With DFT (PBE), we obtain for Sr<sub>2</sub>MnSnO<sub>6</sub> (P-3m1) a conduction-band effective mass of 1.35 m₀.

Calculations on a sheet of 2H-WSSe (P63mc) (2 layers) with PBE+D3(BJ) yield a conduction-band effective mass of 0.60 m₀.

Calculations on Hf<sub>2</sub>GeN<sub>4</sub> (Imma) with GLLB-SC yield a conduction-band effective mass of 0.39 m₀.

Calculations on YInSc4AlN7 (Imm2) with DFT (PBE) yield a conduction-band effective mass of 0.31 m₀.